Computed values

We ran DFT (LDA) on the NiBi (100) surface [Cmcm] (9.2-Å-thick slab) (remark: doubtful) and found that its electronic density of states near the Fermi level (within about 0.2 eV) is 0.630 states/eV per atom.
We ran BEEF-vdW on the LaYAgCu (110) surface [P4mm] (10.0-Å-thick slab) and found that its electronic density of states near the Fermi level (within about 0.2 eV) is 1.024 states/eV per atom.
When the TaNiSi (11-20) surface [R-3m] (7.7-Å-thick slab) is calculated with DFT-HSE06, the electronic density of states near the Fermi level (within about 0.2 eV) is 0.470 states/eV per atom.
When the TiRh5Zn2 (100) surface [I4/mmm] (3.9-Å-thick slab) is calculated with HSE12, the electronic density of states near the Fermi level (within about 0.2 eV) is 0.445 states/eV per atom.
When the Ir2AuZn3 (110) surface [P4/mmm] (6.5-Å-thick slab) is calculated with HISS, the electronic density of states near the Fermi level (within about 0.2 eV) is 0.303 states/eV per atom.
We ran DFT-r2SCAN on the Hf2RuZn (110) surface [P4/mmm] (9.1-Å-thick slab) (remark: doubtful) and found that its electronic density of states near the Fermi level (within about 0.2 eV) is 0.557 states/eV per atom.
When the La3CoGa3Sn2 (10-10) surface [P-62m] (12.8-Å-thick slab) is calculated with DFT-PBEsol, the electronic density of states near the Fermi level (within about 0.2 eV) is 0.688 states/eV per atom.
We ran DFT-PBEsol on the ordered ScTa0.5Nb0.5Ge (001) surface [P-4m2] (14.7-Å-thick slab) and found that its electronic density of states near the Fermi level (within about 0.2 eV) is 0.873 states/eV per atom.
We ran WC on AgSn5 [Cmmm] and found that its electronic density of states near the Fermi level (within about 0.2 eV) is 0.489 states/eV per atom.
We ran DFT-r2SCAN on the Ca5Zn4Ga (101) surface [P4/mmm] (7.1-Å-thick slab) and found that its electronic density of states near the Fermi level (within about 0.2 eV) is 0.735 states/eV per atom.
We ran HISS on the (101) surface of VW4Si3 [I4/mcm] (8.6 Å film) and found that its electronic density of states near the Fermi level (within about 0.2 eV) is 0.433 states/eV per atom.
When a (10-10) film of MgAl2B6 (thickness ≈ 14 Å, indexed as {11-20} in the underlying hexagonal cell, In substituted for the outermost Al) is calculated with DFT-HSE06, the electronic density of states near the Fermi level (within about 0.2 eV) is 0.131 states/eV per atom.